Computed values

Ruddlesden-Popper Sr3Fe2O6 (I4/mmm); r2SCAN+U+rVV10; volume 13.7 Å³ per atom
Mo2(OH)Cl5 (Pm); r2SCAN+rVV10; volume 20.7 Å³ per atom
K3Mn2AuO4 (P4/mmm); r2SCAN; density 4.81 g/cm³; energy above competing phases 180 meV/atom; cohesive energy 3.87 eV/atom
Na5Mn4AlO10 (C2/m); r2SCAN+U+rVV10; largest atomic moment 3.29 μB; magnetisation 0.00 T; lead of parallel spins over the best other order -40.2 meV per magnetic atom
NbNS (Pmmn); r2SCAN+rVV10; net magnetic moment 0.00 μB per atom
CoBrCl (Pna21); r2SCAN+U+rVV10; formation energy -0.80 eV per atom
Ni2Al (Cmmm); r2SCAN; net magnetic moment 0.00 μB per atom
KMn3O6 (P21/m); r2SCAN; density 3.47 g/cm³; energy above competing phases 76 meV/atom; cohesive energy 4.77 eV/atom